First-principles data

Crystal & Case & Functional & Remark & Result \\
\hline
(2×1)-reconstructed Si₀.₅Ge₀.₅(100) with each dimer atom capped by a single H & Ge atom (in Cl3Ge; bonded to 3 Cl, and to Ge of the surface) of reacted GeCl4 (split into Cl3Ge (on Ge) and Cl (on Si)), adsorbed at an areal density of 0.82/nm² & HSE06 ΔSCF on r2SCAN+rVV10 geometries & its lab check passed, but had no case like this; one random arrangement of the alloy; a 3p hole stands in for the 3d one; other products may be lower & core-level Ge 3d5/2 binding energy (from the vacuum level of the adsorbate-free surface, calibrated to one measured line) 36.02 eV; core-level Ge 3d5/2 binding-energy shift (relative to the substrate's own line) 2.34 eV \\
bare Ge(100), with buckled dimers (p(2×2)) & surface Ge atom (bonded to 3 Ge, and to N of the adsorbate; 0.6 Å below the adsorbate-free surface's top heavy atom) beside reacted NF3 (split into F2N (on Ge) and F (on Ge)), coverage 0.78 per nm² & PBEsol ΔSCF on r2SCAN+rVV10 geometries & a 3p hole stands in for the 3d one; other products may be lower & core-level Ge 3d5/2 binding energy (from the vacuum level of the adsorbate-free surface, calibrated to one measured line) 34.05 eV; core-level Ge 3d5/2 binding-energy shift (relative to the substrate's own line) 0.23 eV \\
hydroxylated α-Al₂O₃ (0001) facet with bridge-bonded OH at a surface concentration of 15.3/nm² & Ge atom (bonded to 4 F, and to O of the surface) of intact adsorbed GeF4, adsorbed at an areal density of 0.73/nm² & r2SCAN ΔSCF on r2SCAN+rVV10 geometries & its lab check passed, but had no case like this; a 3p hole stands in for the 3d one; less sure, as electrons probably drifted into a level that the hole pulls down & core-level Ge 3d5/2 binding energy (from the vacuum level of the adsorbate-free surface, calibrated to one measured line) 37.33 eV \\
gaseous tetraethylgermane (GeEt4) & Ge atom (bonded to 4 C), isolated, in vacuum & r2SCAN ΔSCF on r2SCAN+rVV10 geometries & a 3p hole stands in for the 3d one & core-level Ge 3d5/2 binding energy (from the vacuum level, calibrated to one measured line) 34.90 eV; core-level Ge 3d5/2 binding-energy shift (relative to Ge bonded to 4 H in gaseous GeH4) -1.95 eV; initial-state part of the Ge 3d5/2 shift (relative to Ge bonded to 4 H in gaseous GeH4) -1.05 eV; final-state (screening) part of the Ge 3d5/2 shift (relative to Ge bonded to 4 H in gaseous GeH4) -0.90 eV \\
pristine NiAl (110) facet & Ge atom (in GeH3; bonded to 3 H, and to 2 Ni of the surface) of reacted GeH4 (split into GeH3 (on Ni) and H (on Ni)), adsorbed at an areal density of 1.08/nm² & RPBE ΔSCF on r2SCAN+rVV10 geometries & its lab check passed, but had no case like this; a 3p hole stands in for the 3d one; other products may be lower & core-level Ge 3d5/2 binding energy (from the Fermi level, calibrated to one measured line) 29.56 eV \\
uncovered (111) face of copper & Ge atom (bonded to 3 Cu of the surface) of reacted GeI4 (split into GeI (on Cu) and 3 × I (on Cu)), adsorbed at an areal density of 1.14/nm² & PBEsol ΔSCF on r2SCAN+rVV10 geometries & its lab check passed, but had no case like this; a 3p hole stands in for the 3d one; other products may be lower & core-level Ge 3d5/2 binding energy (from the Fermi level, calibrated to one measured line) 28.95 eV \\
Ru(0001)-p(2×2)-O (θ = 1/4, hcp sites) & Ge atom (in GeH3; bonded to 3 H, and to 3 Ru of the surface) of reacted GeH4 (split into GeH3 (on Ru) and H (on Ru)), adsorbed at an areal density of 0.99/nm² & RPBE ΔSCF on r2SCAN+rVV10 geometries & its lab check passed, but had no case like this; a 3p hole stands in for the 3d one; other products may be lower & core-level Ge 3d5/2 binding energy (from the Fermi level, calibrated to one measured line) 29.32 eV \\
fluorinated rutile GeO₂(110) surface (5.6 terminal F/nm², 5.6 bridging F/nm²) & surface Ge atom (bonded to F and 5 O; 1.7 Å below the surface's top heavy atom; one of 6 alike) & PBEsol ΔSCF on r2SCAN+rVV10 geometries & its lab check passed, but had no case like this; a 3p hole stands in for the 3d one & core-level Ge 3d5/2 binding energy (from the vacuum level, calibrated to one measured line) 39.33 eV; core-level Ge 3d5/2 binding-energy shift (relative to the substrate's own line) -0.11 eV \\
bare Si(100), with buckled dimers (p(2×2)) & Ge atom (in GeH3; bonded to 3 H, and to Si of the surface) of reacted GeH4 (split into GeH3 (on Si) and H (on Si)), coverage 0.85 per nm² & PBEsol ΔSCF on r2SCAN+rVV10 geometries & its lab check passed, but had no case like this; a 3p hole stands in for the 3d one; other products may be lower & core-level Ge 3d5/2 binding energy (from the vacuum level of the adsorbate-free surface, calibrated to one measured line) 35.01 eV \\
gaseous tetraethoxygermane (Ge(OEt)4) & Ge atom (bonded to 4 O), isolated, in vacuum & RPBE ΔSCF on r2SCAN+rVV10 geometries & a 3p hole stands in for the 3d one & core-level Ge 3d5/2 binding energy (from the vacuum level, calibrated to one measured line) 36.96 eV; core-level Ge 3d5/2 binding-energy shift (relative to Ge bonded to 4 H in gaseous GeH4) 0.11 eV \\
uncovered (111) face of iridium & Ge atom (in Cl3Ge; bonded to 3 Cl, and to Ir of the surface) of reacted GeCl4 (split into Cl3Ge (on Ir) and Cl (on Ir)), adsorbed at an areal density of 0.98/nm² & PBEsol ΔSCF on r2SCAN+rVV10 geometries & its lab check passed, but had no case like this; a 3p hole stands in for the 3d one; other products may be lower & core-level Ge 3d5/2 binding energy (from the Fermi level, calibrated to one measured line) 30.43 eV \\
gaseous germanium tetrafluoride (GeF4) & Ge atom (bonded to 4 F), isolated, in vacuum & HSE06 ΔSCF on r2SCAN+rVV10 geometries & a 3p hole stands in for the 3d one & core-level Ge 3d5/2 binding energy (from the vacuum level, calibrated to one measured line) 41.25 eV; core-level Ge 3d5/2 binding-energy shift (relative to Ge bonded to 4 H in gaseous GeH4) 4.40 eV \\